| Crystal | Space group | System | Method | Remark | Result |
|---|---|---|---|---|---|
| Rb₃NbO₈ | I4̄2m, No. 121 | - | r²SCAN | - | lowest optical phonon at the zone centre (negative if imaginary) 41.80 cm⁻¹; mean electronic relative permittivity 2.669; long-wavelength refractive index (mean over directions) 1.634; birefringence (extraordinary less ordinary index) -0.001 |
| Pb8S5SeTe2 | P2/m | - | HSE06 | - | energy of formation -0.51 eV/atom |
| Ga₂As₂Se₃Te₃ | P2/m, No. 10 | -0.5% uniaxial strain along [010] | r²SCAN | - | density of states within about 0.2 eV of the Fermi level 0.360 states/eV per atom; energy relative to the unstrained cell 0.232 meV/atom; uniaxial stress, positive in tension -0.350 GPa |
| CsKI₂O₆ | Pm, No. 6 | - | HSE06 | - | volume 19.6 Å³/atom |
| μ-Nb₆Co₇ | - | - | PBEsol | - | density of states within about 0.4 eV of the Fermi level 1.264 states/eV per atom; spin polarisation near the Fermi level -2.24 %; largest spin moment on one atom 0.600 μB |
| Ti₂Ag₂ZnF₁₄ | C2/m, No. 12 | on the lattice of Zr2Ag2ZnF14 | PBEsol | doubtful: the gap is so narrow that the bands may be crossed or inverted | calculated smallest direct gap 0.635 eV |
| Au₂SnSb | P4/mmm, No. 123 | +0.8% uniaxial strain along [110] | revTPSS | - | density of states within about 0.2 eV of the Fermi level 0.443 states/eV per atom; mean Fermi velocity 11.38 10⁵ m/s; energy relative to the unstrained cell 0.706 meV/atom; uniaxial stress, positive in tension 1.423 GPa |
| Si₃NbO₈ | Cmmm, No. 65 | - | PBEsol | - | density of states within about 0.4 eV of the Fermi level 0.114 states/eV per atom |